First-principles data

compound, symmetry, system, functional, remark, result
TiMoSe4, -, "As substituting for Se (next to 1 Mo and 2 Ti) in a sheet, 12.5% As", r2SCAN, doubtful, WF 5.60 eV
Mo3 Nb2 W2(1 0 0) surface, C2/m, 9.9 Å film, HSE03+SOC, doubtful: it includes the strain energy of another functional's geometry, surface formation energy 3.39 J m⁻²
Mg1 S4 Sn1 Tl2, I-42m, "substitutional Bi on the Sn site, 1 in 4", HSE06, -, calculated largest Eg near the Fermi energy 0.723 eV; calculated energy of the lowest unoccupied state relative to the highest occupied state 0.723 eV; net spin magnetisation per cell 1 μB; maximum site-projected spin moment 0.178 μB
Al1 Ca1 Cu2(10-10) surface, P63/mmc, 3.6 Å film, r2SCAN+D3(BJ)-ATM, doubtful, WF 3.03 eV
Li1 Ru1 Si1 Ta1(1 1 0) surface, F-43m, 14.8 Å film, PBEsol, -, surface formation energy 2.40 J m⁻²
Ba3 O6 Ti2(1 0 1) surface, I4/mmm, 3.9 Å film, HSEsol, doubtful: it includes the strain energy of another functional's geometry, surface formation energy 0.93 J m⁻²
ordered Hf0.5Ti0.5NbO4(1 0 0) surface, Cmm2, 10.1 Å film, LDA, -, electronic DOS in a window of about ±0.2 eV centered on the Fermi energy 0.460 states/eV per atom; spin polarisation in the vicinity of the Fermi level 15.88 %; maximum site-projected spin moment 0.490 μB
ordered BeIn2Si0.5Ge0.5N4, Amm2, -, SevenNet-0 (machine-learned potential), -, arithmetic mean of the Voigt and Reuss shear moduli 68.98 GPa; VRH Young's modulus 179.3 GPa; highest Γ-point phonon frequency of the simulation cell 685.8 cm^-1; energy relative to the composition-weighted average of BeIn2SiN4 and BeIn2GeN4 in their I-42m forms 2.565 meV per atom; Poisson's ratio (Voigt–Reuss–Hill average) 0.300; longitudinal acoustic velocity (polycrystalline average) 6.439 km s⁻¹
H6 Ru1 Yb2, Fm-3m, "neutral Yb vacancy, 36-atom cell", LAK, 4f moments left out, net spin magnetisation per cell 2 μB; maximum site-projected spin moment 0.445 μB
Al2 As6 Ga1 In3, Cm, "neutral Al vacancy (site 1 of 2), 36-atom cell", r2SCAN, -, average displacement of first-nearest-neighbor atoms away from the defect site -0.067 Å; displacement d_max of the most displaced host atom 0.165 Å
ordered MgAl0.5Ga1.5S2Se2, P1, -, HSE06, -, mean bond length at the Al site for 4-fold coordination 2.327 Å
indium(II) selenide, -, sheet, PBE0@PBE, -, VBM depth below vacuum 6.74 eV
Cr1 Si2 Ti2, P4/mbm, -, LDA, -, electronic DOS in a window of about ±0.4 eV centered on the Fermi energy 0.610 states/eV per atom
trigonal dilithium hexafluorozirconate(10-11) surface, -, 9.5 Å film, PBEsol, -, surface formation energy 0.36 J m⁻²
Au2 Cu1 Sn4(0 0 1) surface, C2/m, 11.7 Å film, HSE12, -, calculated Eg 0.00 eV
Al3Sc6In2GaN12, P-1, -, PET-OMat-S (machine-learned potential), -, transverse acoustic velocity vT in polycrystalline form 4.686 km s⁻¹; Debye characteristic temperature from elastic data 699.4 K